Computed values

formula & case & method & remark & calculated slab Eg before the momentum kick [eV] \\
\hline
initially bare Ge(100), with buckled dimers (p(2×2)), then modified (added O: 3.1 per nm²) & recoil ejection of O from the surface, kick along the outward normal to the O atom, which has 2 O-Ge bonds to the surface and lies 0.13 Å below the highest atom, 1.28 nm² cell at 0 K & r2SCAN meta-GGA & on a coarse k-mesh that may miss the band edges & 0.77 \\